Calculated properties

Crystal	Space group	Functional	Result
Ti3Al	Pm-3n	r2SCAN	interband ε2 (3 eV) 13; interband ε2 (5 eV) 7.3
Sr2Ta5O9	P4/mmm	r2SCAN	interband ε2 (3 eV) 5.6; interband ε2 (5 eV) 2.6
Ta3Mn2Fe	P4/mmm	r2SCAN	interband ε2 (0.5 eV) 28; interband ε2 (0.75 eV) 16; interband ε2 (1 eV) 18; interband ε2 (1.25 eV) 24; interband ε2 (1.5 eV) 29; interband ε2 (2 eV) 31
Zr3CuS	Cmcm	r2SCAN	interband ε2 (0.5 eV) 74; interband ε2 (0.75 eV) 31; interband ε2 (1 eV) 25; interband ε2 (1.25 eV) 27; interband ε2 (1.5 eV) 24; interband ε2 (2 eV) 18
PdAu2Sb4	C2/m	r2SCAN	interband ε2 (3 eV) 11; interband ε2 (5 eV) 5.4
Cu3Ir3S8	R-3m	r2SCAN	interband ε2 (3 eV) 9.4; interband ε2 (5 eV) 5.7
VW14Mo	Cmmm	r2SCAN	interband ε2 (3 eV) 21; interband ε2 (5 eV) 21
ZrTaGa	P4/nmm	r2SCAN	interband ε2 (3 eV) 15; interband ε2 (5 eV) 9.0
CoSn8	P-62m	r2SCAN	interband ε2 (3 eV) 15; interband ε2 (5 eV) 4.4
Y6As2Te3S	C2/m	r2SCAN+rVV10	interband ε2 (3 eV) 5.4; interband ε2 (5 eV) 9.0
Y8CP3Se4	R-3m	r2SCAN	interband ε2 (3 eV) 5.4; interband ε2 (5 eV) 7.6
NaCl-type ErP	-	r2SCAN	interband ε2 (0.5 eV) 1.0; interband ε2 (0.75 eV) 0.90; interband ε2 (1 eV) 7.8; interband ε2 (1.25 eV) 11; interband ε2 (1.5 eV) 11; interband ε2 (2 eV) 10
Zr3NiCuAuAl3	P-6	r2SCAN	interband ε2 (0.5 eV) 42; interband ε2 (0.75 eV) 53; interband ε2 (1 eV) 48; interband ε2 (1.25 eV) 33; interband ε2 (1.5 eV) 25; interband ε2 (2 eV) 21
CaLa2Pt2	P4/mbm	r2SCAN	interband ε2 (0.5 eV) 63; interband ε2 (0.75 eV) 45; interband ε2 (1 eV) 38; interband ε2 (1.25 eV) 29; interband ε2 (1.5 eV) 24; interband ε2 (2 eV) 9.9
antiperovskite Mn3RhN	Pm-3m	r2SCAN	interband ε2 (0.5 eV) 73; interband ε2 (0.75 eV) 33; interband ε2 (1 eV) 33; interband ε2 (1.25 eV) 31; interband ε2 (1.5 eV) 24; interband ε2 (2 eV) 19
Ti2IrPt	P4/mmm	r2SCAN	interband ε2 (0.5 eV) 50; interband ε2 (0.75 eV) 39; interband ε2 (1 eV) 41; interband ε2 (1.25 eV) 31; interband ε2 (1.5 eV) 30; interband ε2 (2 eV) 24
Ti8Sn4ON3	P-3m1	r2SCAN	interband ε2 (0.5 eV) 57; interband ε2 (0.75 eV) 41; interband ε2 (1 eV) 31; interband ε2 (1.25 eV) 28; interband ε2 (1.5 eV) 21; interband ε2 (2 eV) 18
LaCoGa4	Pmma	r2SCAN	interband ε2 (0.5 eV) 20; interband ε2 (0.75 eV) 27; interband ε2 (1 eV) 33; interband ε2 (1.25 eV) 43; interband ε2 (1.5 eV) 44; interband ε2 (2 eV) 31
MgZnAl14	Amm2	r2SCAN	interband ε2 (0.5 eV) 212; interband ε2 (0.75 eV) 111; interband ε2 (1 eV) 116; interband ε2 (1.25 eV) 65; interband ε2 (1.5 eV) 39; interband ε2 (2 eV) 16
La5Sb2AsN	P4/mmm	r2SCAN+rVV10	interband ε2 (0.5 eV) 19; interband ε2 (0.75 eV) 17; interband ε2 (1 eV) 12; interband ε2 (1.25 eV) 7.8; interband ε2 (1.5 eV) 4.6; interband ε2 (2 eV) 6.7
LaPdAl	Pbcm	r2SCAN	interband ε2 (3 eV) 9.5; interband ε2 (5 eV) 7.4
ScPdAl	P-62m	r2SCAN	interband ε2 (3 eV) 11; interband ε2 (5 eV) 8.7
Y3Co4B4C3	I4/mmm	r2SCAN	interband ε2 (0.5 eV) 39; interband ε2 (0.75 eV) 30; interband ε2 (1 eV) 27; interband ε2 (1.25 eV) 28; interband ε2 (1.5 eV) 26; interband ε2 (2 eV) 20
Y2Cu3Zn	Cm	r2SCAN	interband ε2 (3 eV) 8.8; interband ε2 (5 eV) 5.2